When the (010) surface of Bi2SSe2 (Pnma) (6.1 Å film) is calculated with HSE12, the computed lowest direct bandgap is 2.330 eV.
We ran MS1 on Ba substituting for Ta in M-YTaO4 (C2/c) (1 in 4) and found that its cell spin magnetic moment is 3.001 Bohr magnetons and its maximum local spin moment is 0.504 Bohr magnetons.
When a substitutional iron impurity at the molybdenum site ($\mathrm{Fe_{Mo}}$) in Mo$_{2}$WTiSi$_{8}$ (P4/mmm) (1 in 8) is calculated with GGA-PBEsol, the DOS near E$_{F}$ (about ±0.4 eV) is 0.254 states/eV per atom.
When MoWPd2Pt2 (Pmm2) is calculated with r²SCAN, the formation enthalpy is -0.24 eV atom⁻¹.